Calculated properties

With r2SCAN+rVV10, we obtain for Pt on Ga's site in GaAlSb2 in P-4m2 (an ordered alloy) (remark: this charge state isn't settled) a minimum Pt–Sb interatomic distance in charge state +1 of 2.56 Å, a displacement of Pt from the lattice site in charge state +1 of 0.15 Å, a minimum Pt–Sb interatomic distance in charge state -1 of 2.58 Å and a displacement of Pt from the lattice site in charge state -1 of 0.05 Å.